Calculated properties

[r2SCAN+rVV10 with HSE06 band edges] IrO2 (100) [P42/mnm]/BP (110) [F-43m] stack (remark: this method failed a lab check: a barrier's change between two metals on one substrate): Schottky barrier Φ_n = 1.67 eV, Schottky barrier Φ_p = 0.28 eV
[r2SCAN+rVV10 with HSE06 band edges] interface between TiN (001) and CaCO3 (10−14) (calcite structure): Schottky barrier Φ_n = 2.36 eV
[r2SCAN+rVV10] PbTiO3 (100) [P4mm] covered by Zr (0001) [P63/mmc] (remark: this method failed a lab check: work of separation): work of separation per unit area = 3.05 J/m^2
[r2SCAN with HSE06 band edges] crystalline HfTaC2 on amorphous ZrO2 with 7 O/nm² between them (remark: a learned potential made the glass; doubtful): Schottky barrier Φ_p = 4.089 eV
[r2SCAN+rVV10] GeSe (100) [Pnma] covered by TeO2 (100) [P41212]: work of separation per unit area = 0.36 J/m^2, shortest film–substrate distance = 3.10 Å, interface dipole = 0.25 eV
[r2SCAN+rVV10 with HSE06 band edges] HgCdTe2 (100) [P-4m2] [zincblende (110)] on a RaF2 (110) [Fm-3m] substrate: valence band offset ΔE_v (positive if lower in the substrate) = 4.35 eV, conduction band offset ΔE_c (positive if lower in the substrate) = -3.02 eV
[r2SCAN+rVV10] RuAl (110)/ML InSe (remark: the sheet didn't stay whole): ideal work of separation (unrelaxed) = 2.236 J/m^2, height of the monolayer above the substrate surface = 2.227 Å, WF of the contact = 4.830 eV, change in E_vac after adding the 2D layer = 0.333 eV
[HSE06 + spin-orbit coupling] In0.4375Ga0.5625As0.125P0.875/MgS0.75Se0.125Te0.125 heterostructure on GaAs(110) (remark: this method failed a lab check: barrier for electrons): conduction band offset ΔE_c (positive if lower in the first layer) = 0.396 eV
[r2SCAN+rVV10 with HSE06 band edges] I4/mmm ZrAl3(101) on Ia-3d Y3Al5O12(110) (remark: this method failed a lab check: a barrier's change between two metals on one substrate): Schottky barrier Φ_n = 1.54 eV, Schottky barrier Φ_p = 4.71 eV
[DFT-r2SCAN] Hf occupying the Si site at the SiO2/Si(111) boundary, abrupt model, areal density 1.95 × 10¹⁴ cm⁻² (remark: a nearly equal site gives another shift; a lone dopant may differ; an idealized interface; this method failed its lab check): ΔE_seg (bulk Si → interface) = -3.98 eV, dopant-induced potential step at the SiO2/Si interface (positive when SiO2 bands rise relative to Si) = -0.26 eV
[r2SCAN+rVV10 with HSE06 band edges] InGaP2 (100) [P-4m2] [zincblende (110)] on an AlGaAs2 (112) [P-4m2] [zincblende (110)] substrate, fit 4 (remark: not checked against measurements): valence band offset ΔE_v (positive if lower in the substrate) = -0.12 eV, conduction band offset ΔE_c (positive if lower in the substrate) = -0.09 eV
[r2SCAN+rVV10 with HSE06 band edges] PrHg (110) [Pm-3m]/MnF2 (100) [P42/mnm] stack (remark: this method failed a lab check: a barrier's change between two metals on one substrate; 4f levels left out): Schottky barrier Φ_n = 1.43 eV, Schottky barrier Φ_p = 3.39 eV
[r2SCAN+rVV10 with HSE06 band edges] Fm-3m PbS(100) on F-43m BP(110): valence band offset ΔE_v (positive if lower in the substrate) = 0.68 eV
[r2SCAN+rVV10 with HSE06 band edges] Ni5Ge3 (001) [C2]/BP (111)B [F-43m] stack (remark: this method failed a lab check: a barrier's change between two metals on one substrate): Schottky barrier Φ_n = 1.51 eV, Schottky barrier Φ_p = 0.44 eV
[r2SCAN+rVV10] Li2O (111) [Fm-3m] covered by Zr (0001) [P63/mmc]: shortest film–substrate distance = 2.74 Å, interface dipole = 3.74 eV
[DFT-r2SCAN] amorphous SiO2/largely crystalline HfO2 with an oxide layer of 75% Ga and 25% Ge (remark: a learned potential made the glass): gate threshold voltage shift = 0.175 V, change in thickness on adding the layer = 2.199 Å, energy per cation relative to the crystalline oxide = 0.315 eV
[r2SCAN+rVV10 with HSE06 band edges] interface between CuPd (110) and La2SiO5 (−101) (X1 oxyorthosilicate structure): Schottky barrier Φ_n = 3.13 eV
[r2SCAN+rVV10] AlSb (110) [F-43m] covered by RbNdS2 (10-14) [R-3m]: work of separation per unit area = 0.52 J/m^2, shortest film–substrate distance = 2.34 Å, interface dipole = -1.69 eV
[r2SCAN+rVV10] BiOF (001) [P4/nmm] covered by CuAl2 (211) [I4/mcm] (remark: this method failed a lab check: work of separation): work of separation per unit area = 1.14 J/m^2
[r2SCAN+rVV10] F-43m ZnTe(100) on I-42d CdSnAs2(100), fit 3 (remark: not checked against measurements): valence band offset ΔE_v (positive if lower in the substrate) = -0.34 eV, conduction band offset ΔE_c (positive if lower in the substrate) = 1.24 eV
[r2SCAN+rVV10] WO3 (001) [P4/nmm] covered by Ti2O3 (01-12) [R-3c] (remark: this method failed a lab check: work of separation): work of separation per unit area = 1.67 J/m^2
[DFT-r2SCAN] substitutional Si on the Ga site at the Pd(001)/GaAs(001) interface, areal density 0.78 × 10¹⁴ cm⁻² (remark: an idealized interface; this method failed its lab check on Si and Ge): change in n-type Schottky barrier height (doped − undoped) = -0.04 eV
[r2SCAN+rVV10] InP (100) [F-43m] covered by GeTe (11-20) [R3m]: work of separation per unit area = 0.96 J/m^2, shortest film–substrate distance = 2.36 Å, interface dipole = 0.39 eV
[r2SCAN+rVV10] TiN(001) on PdSi(111) (MnP structure): interface separation energy = 1.57 J/m^2, W_adh (upper limit 2 × metal surface energy) = 1.57 J/m^2, Young contact angle θ_Y = 97 deg, interfacial spacing d = 2.09 Å